Q: What does rev-vdW-DF2//r2SCAN+rVV10 give for Ru(EtCp)2 adsorbed on bare monoclinic HfO2(001) (not dissociated, surface concentration 0.95E14 cm-2) (remark: not checked against measurements; partly dissociated, with a bond stretched by over 18%; the surface is metastable, as it has a lower form; a bond of the surface opens)?
A: The energy of adsorption, negative when adsorption is favorable is -0.81 eV.

Task: estimate the r2SCAN+rVV10//rev-vdW-DF2 result for Ru(Me-amd)2(CO)2 adsorbed on Ru(0001) precovered with 5.0 H per nm² (1.59 nm² cell, Me-amd: N,N'-dimethylacetamidinate) (remark: the same calculation in rev-vdW-DF2 missed its lab check on clean surfaces; the search may have missed a lower arrangement of the layer).
Answer: Ead (negative = bound) -5.32 eV and shift in adsorption energy vs. the clean surface (positive if weaker) 0.20 eV

Task: estimate the optB88-vdW//rev-vdW-DF2 result for SiH₃Cl on Ni/Si-terminated NiSi(111) with 2.6 preadsorbed PF₃ per nm² (supercell area of 1.16 nm²) (remark: the same calculation in rev-vdW-DF2 missed its lab check on clean surfaces; an adsorbed state may be short-lived).
Answer: Ead (negative = bound) -0.46 eV and shift in adsorption energy vs. the clean surface (positive if weaker) -0.05 eV

Q: What does r2SCAN+rVV10//rev-vdW-DF2 give for RuCp2 adsorbed on Al-terminated RuAl(100) precovered with 6.2 CH3 per nm² (supercell area of 1.61 nm²) (remark: the same calculation in rev-vdW-DF2 missed its lab check on clean surfaces)?
A: The Ead (negative = bound) is -0.83 eV and the shift in adsorption energy vs. the clean surface (positive if weaker) is -0.24 eV.

Q: What does r2SCAN+rVV10//rev-vdW-DF2 give for Al(CH3CH(CH2)CH3)2(hfac) adsorbed on Al/Cu-terminated θ-CuAl2(101) (hfac: hexafluoroacetylacetonate) (remark: the same calculation in rev-vdW-DF2 missed its lab check; the surface itself rearranges)?
A: The Ead (negative = bound) is -2.12 eV and the E_form (ref. Al(s), CH₄(g), H₂O(g), HF(g), H₂(g)) is 12.25 eV.